Calculated properties

WNi6Sn [P4/mmm, no. 123] by PET-OMat-S (machine-learned potential) => volume 12.5 Å³ per atom
InSbS4 [P2/m, no. 10] by HSE06+D3 => volume 23.3 Å³ per atom
WNi3Mg2 [P4/mmm] by DFT (PBEsol) => volume 13.3 Å³ per atom
Li7O2Cl3 [I4/mmm, no. 139] by DFT (PBEsol) => volume 12.3 Å³ per atom